Computed values

Ni<sub>3</sub>In<sub>2</sub>Bi<sub>2</sub> (C2/m, monoclinic), (110) facet, 7.9 Å slab; GGA-PBEsol (remark: doubtful: it includes the strain energy of another functional's geometry); surface energy per unit area 1.15 J/m2